Crystal  Space group  Functional  Remark  Magnetic moment [μB/atom]
KLiCu2Si4O10F2  P-1  r2SCAN+U  the magnetic order is undecided  0.00